{"formula": "hydroxylated m-HfO2(-111) with terminal and bridging OH coverages of 2.3 and 2.3 nm⁻²", "case": "surface Hf atom (bonded to 6 O, and to Cl of the adsorbate; 2.0 Å below the adsorbate-free surface's top heavy atom; one of 3 alike) beside the adsorbed product of the step O-H* + WCl5 → O-WCl4* + HCl, at a coverage of 0.76/nm²", "xc": "PBEsol ΔSCF on r2SCAN+rVV10 geometries", "remark": "its lab check passed, but had no case like this; the product may have lower forms; less sure for a transition metal in a compound", "ΔBE(Hf 4f7/2) vs. the substrate peak [eV]": 0.11}